Calculated properties

r²SCAN+rVV10 gives the reaction Si-N + H2O → Si-OH + H-N of one molecule with one Si-N bond in hydrogenated amorphous SiCN with 39 atomic percent hydrogen (simulated as Si36N22C28H54) (at one 1.77 Å bond picked for a low transition state, with the attacked Si bonded to 2 N and 2 C, and the leaving N to 1 H and 2 Si at angles of 116° and 118° to the bond, at the transition state) (remark: the glass is a bond-switching model; leaves out any barrier to the bond's final parting) a magnitude of the imaginary frequency with all other glass atoms fixed of 993 cm-1, a distance of the departing nitrogen atom from the attacked silicon atom of 1.92 Å, a d(Si–O) between the attacked atom and the O from the molecule of 1.97 Å, a distance d(O–H) between the molecule's O and the H being transferred of 1.18 Å and a distance between the leaving N and the transferred H of 1.33 Å.

r²SCAN+rVV10 gives the reaction Si-O + H2O → Si-OH + H-O of one molecule with one Si-O bond in FSG dielectric (SiOF) with [F] = 7 at.% (Si36F8O68) (at the saddle point for breaking a typical 1.62 Å bond between the Si under attack (4 O neighbors) and the leaving O (2 Si neighbors, bond angle 135°)) (remark: the glass is a bond-switching model) a magnitude of the imaginary frequency with all other glass atoms fixed of 795 cm-1, a distance of the departing oxygen atom from the attacked silicon atom of 1.93 Å, a d(Si–O) between the attacked atom and the O from the molecule of 1.77 Å, a distance d(O–H) between the molecule's O and the H being transferred of 1.17 Å and a distance between the leaving O and the transferred H of 1.25 Å.

r²SCAN+rVV10 predicts that the reaction Si-O + H2O → Si-OH + H-O of one molecule with one Si-O bond in glassy Si4O5N2 (in the TS for cleavage of one 1.64 Å bond selected for a low saddle-point energy, between the attacked Si (bonded to 3 O, 1 N) and the leaving O (bonded to 2 Si, bond angle 94°)) (remark: a learned potential made the glass) has a magnitude of the imaginary frequency with all other glass atoms fixed of 993 cm-1, a distance of the departing oxygen atom from the attacked silicon atom of 1.84 Å, a d(Si–O) between the attacked atom and the O from the molecule of 1.85 Å, a distance d(O–H) between the molecule's O and the H being transferred of 1.19 Å and a distance between the leaving O and the transferred H of 1.24 Å.

r²SCAN+rVV10 gives the reaction Si-O + H2 → Si-H + H-O of one molecule with one Si-O bond in organosilicate glass (SiCOH) with CH3/Si = 2/3 (Si27C18O45H54 model) (at the saddle point for breaking a typical 1.61 Å bond between the Si under attack (4 O neighbors) and the leaving O (2 Si neighbors, bond angle 145°)) (remark: the glass is a bond-switching model) a magnitude of the imaginary frequency with all other glass atoms fixed of 721 cm-1, a distance of the departing oxygen atom from the attacked silicon atom of 1.85 Å, a Si–H distance (attacked atom to the molecule's attacking atom) of 1.67 Å, an attacking hydrogen–transferred hydrogen separation of 1.21 Å and a distance between the leaving O and the transferred H of 1.08 Å.

r²SCAN+rVV10 gives the reaction Si-CH3 + HF → Si-F + CH4 of one molecule with one Si-CH3 bond in amorphous hydrogenated silicon carbide (a-SiC:H) containing 42 at.% hydrogen (Si40C44H60 model) (at one 1.89 Å bond picked for a low product, with the attacked Si bonded to 4 C, and the leaving C to 3 H and 1 Si at angles of 104°, 109° and 122° to the bond, at the transition state) (remark: the glass is a bond-switching model) a magnitude of the imaginary frequency with all other glass atoms fixed of 592 cm-1, a distance of the departing carbon atom from the attacked silicon atom of 2.32 Å, a d(Si–F) between the attacked atom and the F from the molecule of 2.32 Å, a distance d(F–H) between the molecule's F and the H being transferred of 1.26 Å and a distance between the leaving C and the transferred H of 1.25 Å.

r²SCAN+rVV10 gives the reaction Si-H + H2 → Si-H + H2 of one molecule with one Si-H bond in amorphous hydrogenated silicon nitride (SiN:H) with 20 atomic percent hydrogen (simulation cell Si44N62H26) (at one 1.47 Å bond picked as typical, with the attacked Si bonded to 1 H and 3 N, and the leaving H to 1 Si, at the transition state) (remark: the glass is a bond-switching model; other bonds change too) a magnitude of the imaginary frequency with all other glass atoms fixed of 1254 cm-1, a distance of the departing hydrogen atom from the attacked silicon atom of 1.72 Å, a Si–H distance (attacked atom to the molecule's attacking atom) of 1.71 Å, an attacking hydrogen–transferred hydrogen separation of 1.00 Å and an internuclear distance r between the leaving and transferred H atoms of 1.06 Å.

r²SCAN+rVV10 gives the reaction Si-Si + H2O → Si-OH + H-Si of one molecule with one Si-Si bond in amorphous SiOₓ with x = 1.5 (modelled as Si44O66) (at one 2.31 Å bond picked as typical, with the attacked Si bonded to 1 O and 3 Si, and the leaving Si to 3 O and 1 Si at angles of 105°, 111° and 116° to the bond, at the transition state) (remark: the glass is a bond-switching model; other bonds change too) a magnitude of the imaginary frequency with all other glass atoms fixed of 1167 cm-1, a separation between the attacked Si and the departing Si of 2.65 Å, a d(Si–O) between the attacked atom and the O from the molecule of 1.90 Å, a distance d(O–H) between the molecule's O and the H being transferred of 1.32 Å and a distance between the leaving Si and the transferred H of 1.74 Å.

r²SCAN+rVV10 gives the reaction Si-N + H2 → Si-H + H-N of one molecule with one Si-N bond in glassy Si3N4 (saddle-point configuration, one Si–N bond (1.79 Å) picked for low saddle-point energy, attacked Si bound to 4 N, leaving N shared by 3 Si, angles of 108° and 123° with this bond) (remark: a learned potential made the glass; other bonds change too) a magnitude of the imaginary frequency with all other glass atoms fixed of 1155 cm-1, a distance of the departing nitrogen atom from the attacked silicon atom of 2.00 Å, a Si–H distance (attacked atom to the molecule's attacking atom) of 1.64 Å, an attacking hydrogen–transferred hydrogen separation of 0.97 Å and a distance between the leaving N and the transferred H of 1.40 Å.

r²SCAN+rVV10 gives the reaction Si-N + H2 → Si-H + H-N of one molecule with one Si-N bond in amorphous SiOCN containing 11 atomic percent hydrogen (modeled as Si40O40N18C10H14) (at one 1.75 Å bond picked for a low product, with the attacked Si bonded to 2 O and 2 N, and the leaving N to 3 Si at angles of 125° and 126° to the bond, at the transition state) (remark: the glass is a bond-switching model) a magnitude of the imaginary frequency with all other glass atoms fixed of 1107 cm-1, a distance of the departing nitrogen atom from the attacked silicon atom of 1.93 Å, a Si–H distance (attacked atom to the molecule's attacking atom) of 1.73 Å, an attacking hydrogen–transferred hydrogen separation of 1.18 Å and a distance between the leaving N and the transferred H of 1.21 Å.

r²SCAN+rVV10 gives the reaction Si-Si + NH3 → Si-NH2 + H-Si of one molecule with one Si-Si bond in a-Si:H supercell of composition H12Si108 (hydrogen atomic fraction 10%) (at one 2.49 Å bond picked for a low transition state, with the attacked Si bonded to 4 Si, and the leaving Si to 4 Si at angles of 82°, 111° and 132° to the bond, at the transition state) (remark: a learned potential made the glass; the highest of 2 saddles) a magnitude of the imaginary frequency with all other glass atoms fixed of 934 cm-1, a separation between the attacked Si and the departing Si of 3.69 Å, a d(Si–N) between the attacked atom and the N from the molecule of 1.78 Å, a distance d(N–H) between the molecule's N and the H being transferred of 1.43 Å and a distance between the leaving Si and the transferred H of 1.66 Å.

r²SCAN+rVV10 predicts that the reaction P=O + HF → P(F)-OH of one molecule with one P=O bond in BPSG with an atomic ratio B:P:Si = 3:2:14 (modeled as Si28B6P4O75) (at one 1.46 Å bond picked for a low transition state and for a low product, with the attacked P bonded to 4 O, and the double bond's O to 1 P, at the transition state) (remark: the glass is a bond-switching model; other bonds change too; the highest of 2 saddles) has a magnitude of the imaginary frequency with all other glass atoms fixed of 251 cm-1, a distance from the attacked P to the double bond's O of 1.51 Å, a d(P–F) between the attacked atom and the F from the molecule of 2.64 Å, a distance d(F–H) between the molecule's F and the H being transferred of 1.20 Å and a distance from the double bond's O to the transferred H of 1.19 Å.

r²SCAN+rVV10 predicts that the reaction Mg-O + H2O → Mg-OH + H-O of one molecule with one Mg-O bond in glassy CaMgSi2O6 (at one 2.02 Å bond picked for a low transition state and for a low product, with the attacked Mg bonded to 5 O, and the leaving O to 1 Si, 1 Mg and 1 Ca at angles of 88° and 118° to the bond, at the transition state) (remark: a learned potential made the glass; other bonds change too; the attacked bond doesn't fully break) has a magnitude of the imaginary frequency with all other glass atoms fixed of 186 cm-1, a distance of the departing oxygen atom from the attacked magnesium atom of 2.28 Å, a d(Mg–O) between the attacked atom and the O from the molecule of 2.33 Å, a distance d(O–H) between the molecule's O and the H being transferred of 1.35 Å and a distance between the leaving O and the transferred H of 1.12 Å.

r²SCAN+rVV10 predicts that the reaction Hf-O + NH3 → Hf-NH2 + H-O of one molecule with one Hf-O bond in glassy HfO2 (at one 2.2 Å bond picked as typical, with the attacked Hf bonded to 6 O, and the leaving O to 4 Hf at angles of 99°, 102° and 105° to the bond, at the transition state) (remark: a learned potential made the glass; other bonds change too; the attacked bond doesn't fully break) has a magnitude of the imaginary frequency with all other glass atoms fixed of 324 cm-1, a distance of the departing oxygen atom from the attacked hafnium atom of 2.33 Å, a d(Hf–N) between the attacked atom and the N from the molecule of 2.20 Å, a distance d(N–H) between the molecule's N and the H being transferred of 1.65 Å and a distance between the leaving O and the transferred H of 1.09 Å.

r²SCAN+rVV10 predicts that the reaction Si-O + H2O → Si-OH + H-O of one molecule with one Si-O bond in glassy Al2SiO5 (at one 1.61 Å bond picked for a low product, with the attacked Si bonded to 4 O, and the leaving O to 1 Si and 1 Al at an angle of 113° to the bond, at the transition state) (remark: a learned potential made the glass; other bonds change too; the highest of 2 saddles; a higher saddle may lie on the way) has a magnitude of the imaginary frequency with all other glass atoms fixed of 835 cm-1, a distance of the departing oxygen atom from the attacked silicon atom of 1.73 Å, a d(Si–O) between the attacked atom and the O from the molecule of 1.94 Å, a distance d(O–H) between the molecule's O and the H being transferred of 1.22 Å and a distance between the leaving O and the transferred H of 1.19 Å.

r²SCAN+rVV10 gives the reaction Si-C + HF → Si-F + H-C of one molecule with one Si-C bond in non-crystalline silicon oxycarbide containing 9 atom % C but no H (simulation cell Si42C10O64) (at one 1.89 Å bond picked as typical, with the attacked Si bonded to 3 O and 1 C, and the leaving C to 4 Si at angles of 107°, 114° and 117° to the bond, at the transition state) (remark: the glass is a bond-switching model) a magnitude of the imaginary frequency with all other glass atoms fixed of 489 cm-1, a distance of the departing carbon atom from the attacked silicon atom of 2.15 Å, a d(Si–F) between the attacked atom and the F from the molecule of 2.05 Å, a distance d(F–H) between the molecule's F and the H being transferred of 1.25 Å and a distance between the leaving C and the transferred H of 1.29 Å.

r²SCAN+rVV10 predicts that the reaction Si-H + H2O → Si-OH + H2 of one molecule with one Si-H bond in silicon-rich a-SiN:H ([H] = 13 at.%, cell composition Si52N56H16) (at one 1.49 Å bond picked for a low transition state, with the attacked Si bonded to 1 H, 2 N and 1 Si, and the leaving H to 1 Si, at the transition state) (remark: the glass is a bond-switching model) has a magnitude of the imaginary frequency with all other glass atoms fixed of 1123 cm-1, a distance of the departing hydrogen atom from the attacked silicon atom of 1.71 Å, a d(Si–O) between the attacked atom and the O from the molecule of 1.86 Å, a distance d(O–H) between the molecule's O and the H being transferred of 1.16 Å and an internuclear distance r between the leaving and transferred H atoms of 1.11 Å.

r²SCAN+rVV10 gives the reaction Zr-O + H2O → Zr-OH + H-O of one molecule with one Zr-O bond in glassy ZrSiO4 (saddle-point configuration, one Zr–O bond (2.07 Å) picked for low saddle-point energy, attacked Zr bound to 5 O, leaving O shared by 3 Zr, angles of 99° and 155° with this bond) (remark: a learned potential made the glass; other bonds change too; the attacked bond doesn't fully break) a magnitude of the imaginary frequency with all other glass atoms fixed of 635 cm-1, a distance of the departing oxygen atom from the attacked zirconium atom of 2.21 Å, a d(Zr–O) between the attacked atom and the O from the molecule of 2.41 Å, a distance d(O–H) between the molecule's O and the H being transferred of 1.21 Å and a distance between the leaving O and the transferred H of 1.24 Å.

r²SCAN+rVV10 gives the reaction Si-O + H2 → Si-H + H-O of one molecule with one Si-O bond in a-SiO2 (1 OH per 6 Si, Si36O75H6 supercell) (at the saddle point for breaking one 1.63 Å bond between the attacked Si (bonded to 4 O) and the leaving O (bonded to 2 Si, bond angle 138°), selected for its low transition state) (remark: the glass is a bond-switching model) a magnitude of the imaginary frequency with all other glass atoms fixed of 1000 cm-1, a distance of the departing oxygen atom from the attacked silicon atom of 1.93 Å, a Si–H distance (attacked atom to the molecule's attacking atom) of 1.66 Å, an attacking hydrogen–transferred hydrogen separation of 0.97 Å and a distance between the leaving O and the transferred H of 1.26 Å.

r²SCAN+rVV10 gives the reaction Si-O + NH3 → Si-NH2 + H-O of one molecule with one Si-O bond in carbon-doped oxide (SiCOH) with one CH3 per Si (amorphous Si22C22O33H66 model) (transition state of attack on Si bonded to 3 O and 1 C at one representative 1.62 Å bond, displacing O bonded to 2 Si at 150° to that bond) (remark: the glass is a bond-switching model) a magnitude of the imaginary frequency with all other glass atoms fixed of 223 cm-1, a distance of the departing oxygen atom from the attacked silicon atom of 2.24 Å, a d(Si–N) between the attacked atom and the N from the molecule of 1.87 Å, a distance d(N–H) between the molecule's N and the H being transferred of 1.10 Å and a distance between the leaving O and the transferred H of 1.49 Å.

r²SCAN+rVV10 predicts that the reaction Si-O + NH3 → Si-NH2 + H-O of one molecule with one Si-O bond in glassy Si2N2O (transition state of attack on Si bonded to 3 O and 1 N at one representative 1.61 Å bond, displacing O bonded to 2 Si at 122° to that bond) (remark: a learned potential made the glass; the attacked bond doesn't fully break) has a magnitude of the imaginary frequency with all other glass atoms fixed of 485 cm-1, a distance of the departing oxygen atom from the attacked silicon atom of 1.75 Å, a d(Si–N) between the attacked atom and the N from the molecule of 1.92 Å, a distance d(N–H) between the molecule's N and the H being transferred of 1.63 Å and a distance between the leaving O and the transferred H of 1.05 Å.

r²SCAN+rVV10 predicts that the reaction Si-O + NH3 → Si-NH2 + H-O of one molecule with one Si-O bond in phosphosilicate glass with one P to eight Si (modelled as Si32P4O74) (at one 1.6 Å bond picked as typical, with the attacked Si bonded to 4 O, and the leaving O to 2 Si at an angle of 161° to the bond, at the transition state) (remark: the glass is a bond-switching model; the attacked bond doesn't fully break) has a magnitude of the imaginary frequency with all other glass atoms fixed of 263 cm-1, a distance of the departing oxygen atom from the attacked silicon atom of 2.68 Å, a d(Si–N) between the attacked atom and the N from the molecule of 1.80 Å, a distance d(N–H) between the molecule's N and the H being transferred of 1.13 Å and a distance between the leaving O and the transferred H of 1.40 Å.

r²SCAN+rVV10 gives the reaction Si-N + H2 → Si-H + H-N of one molecule with one Si-N bond in amorphous SiBCN containing 8 atomic percent hydrogen (modeled as Si28B24N54C8H10) (at one 1.74 Å bond picked as typical, with the attacked Si bonded to 4 N, and the leaving N to 1 B and 2 Si at angles of 116° and 121° to the bond, at the transition state) (remark: the glass is a bond-switching model; other bonds change too; the attacked bond doesn't fully break) a magnitude of the imaginary frequency with all other glass atoms fixed of 1181 cm-1, a distance of the departing nitrogen atom from the attacked silicon atom of 1.90 Å, a Si–H distance (attacked atom to the molecule's attacking atom) of 1.68 Å, an attacking hydrogen–transferred hydrogen separation of 1.15 Å and a distance between the leaving N and the transferred H of 1.22 Å.

r²SCAN+rVV10 predicts that the reaction Si-O + H2O → Si-OH + H-O of one molecule with one Si-O bond in amorphous SiO2 of low density (at one 1.63 Å bond picked for a low transition state, with the attacked Si bonded to 4 O, and the leaving O to 2 Si at an angle of 125° to the bond, at the transition state) (remark: the glass is a bond-switching model) has a magnitude of the imaginary frequency with all other glass atoms fixed of 801 cm-1, a distance of the departing oxygen atom from the attacked silicon atom of 1.91 Å, a d(Si–O) between the attacked atom and the O from the molecule of 1.77 Å, a distance d(O–H) between the molecule's O and the H being transferred of 1.26 Å and a distance between the leaving O and the transferred H of 1.15 Å.

r²SCAN+rVV10 gives the reaction La-O + H2O → La-OH + H-O of one molecule with one La-O bond in amorphous La2Si2O7 (at one 2.16 Å bond picked for a low transition state, with the attacked La bonded to 6 O, and the leaving O to 3 La at angles of 127° and 138° to the bond, at the transition state) (remark: a learned potential made the glass; the attacked bond doesn't fully break; a higher saddle may lie on the way) a magnitude of the imaginary frequency with all other glass atoms fixed of 222 cm-1, a distance of the departing oxygen atom from the attacked lanthanum atom of 2.40 Å, a d(La–O) between the attacked atom and the O from the molecule of 2.50 Å, a distance d(O–H) between the molecule's O and the H being transferred of 1.27 Å and a distance between the leaving O and the transferred H of 1.15 Å.